formula & symmetry & case & method & remark & net spin moment [μB per atom] \\
\hline
Sr3Mn2O8 & R-3m & - & SCAN & - & 0.3 \\
Mn2Fe3Pt4Ni3 & #38 & - & PBE & - & 1.6 \\
BaSr2Ru3O9 & #123 & (100) in-plane biaxial strain of +1% & PBEsol & doubtful & 0.0 \\
C15 ScCo2 & - & - & r2SCAN & - & 0.7 \\